bare Cu(100), ordered monolayer of the alkyne C6H10 (R-C≡CH → RCC* + ½ H2, R = butyl) by optB88-vdW on rev-vdW-DF2 geometries (remark: this kind of calculation missed its lab check) -> packing density with the lowest energy per molecule (out of 3.94, 4.51 and 5.26) 3.94 molecules/nm²
bare monoclinic HfO2(-111), ordered monolayer of the carboxylic acid C13H26O2 (R-COOH → RCOO* + H*, R = dodecyl, H* on a surface anion) by rev-vdW-DF2 (remark: this kind of calculation missed its lab check) -> packing density with the lowest energy per molecule (out of 2.29 and 4.58) 2.29 molecules/nm²
hydroxylated α-Al2O3(0001), with 15.3 bridging OH per nm², ordered monolayer of the silanetriol C4H12O3Si (O-H* + R-Si(OH)3 → O-Si(OH)2R* + H2O, R = butyl) by BEEF-vdW on rev-vdW-DF2 geometries (remark: this kind of calculation missed its lab check; the silanes aren't cross-linked) -> packing density with the lowest energy per molecule (out of 3.41 and 5.11) 3.41 molecules/nm²
bare monoclinic WO3(001) substrate, ordered monolayer of the phosphonic acid C6H7O3P (R-PO(OH)2 → RPO3H* + H*, R = phenyl, H* on a surface anion) by r2SCAN+rVV10 on rev-vdW-DF2 geometries (remark: this kind of calculation missed its lab check; at one density or more, protons moved, so the layer isn't quite the equation's product) -> packing density with the lowest energy per molecule (out of 1.84 and 3.69) 3.69 molecules/nm²